Computed values

Compound, Space group, Method, Mean atomic volume [Å³ per atom]
Ga2CrMn, "Fm-3m, cubic", LDA, 12.4